First-principles data

ZrTi2N3 (#71), (010) surface, 8.8 Å film
functional: r2SCAN
remark: doubtful: it includes the strain energy of another functional's geometry
γ_surf: 1.51 J/m2

ordered Hg0.5Zn0.25Cd0.25Te (#121)
functional: SevenNet-l3i5 (machine-learned potential)
polycrystalline transverse sound velocity: 1.444 km/s
Debye temperature from elastic wave velocities: 147.7 K

HfSn2S6, isolated sheet
functional: revPBE
hole effective mass (harmonic mean over directions): 0.439 m₀

HfZrO4 (Pmmn), (100) surface, 5.4 Å film
functional: PBE0@PBE
E_vac − E_CBM: 1.15 eV

In3AlSb3As (Pmmm), Cd substituting for In (site 2 of 2), 16.7% Cd
functional: PBE
unit-cell parameter a: 4.049 Å
unit cell dimension b: 5.899 Å
c-axis length: 8.837 Å
mean dopant–neighbour distance over the 6 closest atoms: 3.065 Å
per-atom volume change ΔV/V0: -0.510 %

ordered Hf0.25Zr0.75N (#221)
functional: PET-OMat-S (machine-learned potential)
formation energy: -1.81 eV/atom

Hf2ZrTaSe8 (#12)
functional: PBE+D3(BJ)
density of states within about 0.4 eV of the Fermi energy: 0.278 states/eV per atom

ordered NiSe0.5S0.5 (#187)
functional: RPBE
remark: doubtful: it includes the strain energy of another functional's geometry
formation energy: -0.14 eV/atom

CoPt2NiSi2 (#160)
functional: LDA
density of states within about 0.2 eV of the Fermi energy: 0.351 states/eV per atom

Ga2AlPAs2 (#119), (100) surface, 5.9 Å film
functional: PBEsol
E_vac − E_CBM: 5.05 eV

Cd2HgSeTe2 (#156), (11-20) surface, 4.5 Å film
functional: PBE
E_vac − E_CBM: 3.60 eV

TaVO4 (Cmmm), (010) surface, 6.7 Å film
functional: PBE
WF: 4.63 eV

K (#229), (001) surface, 7.8 Å film
functional: r2SCAN
remark: doubtful: it includes the strain energy of another functional's geometry
γ_surf: 0.12 J/m2
experimental value: K (Im-3m): mean surface energy 0.12 J/m²

BaSrTiPbO6 (#25)
functional: PBE
density: 6.508 g cm⁻³
average nearest-neighbor distance: 2.119 Å
unit-cell parameter a: 5.784 Å
unit cell dimension b: 5.813 Å
c-axis length: 4.371 Å
mean bond length at the Ba site for 12-fold coordination: 2.981 Å

1T-PtTe2
functional: r2SCAN+D3(BJ)
density of states within about 0.4 eV of the Fermi energy: 0.374 states/eV per atom

BeGePAs (#160), neutral As vacancy (VAs), 28-atom cell
functional: LDA
density of states within about 0.4 eV of the Fermi energy: 0.134 states/eV per atom